formula, symmetry, system, method, remark, result, experiment
ZrTiNb2N4, C2/m, "(010) slab, thickness t = 6.3 Å", DFT-PBE, -, electronic density of states near the Fermi level (within about 0.2 eV) 0.642 states/eV per atom, -
SrSnP, P4/nmm, "(100) slab, thickness t = 6.5 Å", DFT-r2SCAN, doubtful: it includes the strain energy of another functional's geometry, γ_surf 0.73 J/m2, -
low cristobalite (silica), -, "(001) slab, thickness t = 8.8 Å", DFT (LDA), -, VBM depth below vacuum 8.39 eV, SiO2 (amorphous): ionisation energy 9.4 eV
PdNi3, Pmmm, "(110) slab, thickness t = 4.1 Å", DFT-PBEsol, -, electron work function 5.19 eV, -